Simulation summary

We ran DFT-r2SCAN on Ga4GeAs3 (P-43m) and found that its volume is 22.9 Å³/atom. When scandium aluminum nitride (ScAlN2) (R-3m) is calculated with DFT-HSE06, the formation energy is -1.62 eV/atom. When the (110) surface plane of yttrium indium selenide (Y4In2Se7) (C2/m) is calculated with r2SCAN+rVV10, the surface energy is 0.73 J/m2. We ran DFT-r2SCAN on Nd6CO7 (P312) (remark: 4f moments left out) and found that its net magnetic moment is 0.00 μB/atom.